DFT results

DFT-r2SCAN gives K2NaCrH6 (Fm-3m) a mean-field transition temperature T_MF of 7.0 K, a Θ_CW of -21 K, a bandwidth of spin-wave excitations of 2.4 meV, a maximum magnon velocity v_max of 1.5 km s⁻¹ and a smallest spin wave velocity of 0.10 km s⁻¹.
DFT-r2SCAN predicts that Na6NpO6 (R-3) has a magnetic moment at the Np site of 1.05 μ_B and a magnetic moment at the O site of -0.05 μ_B.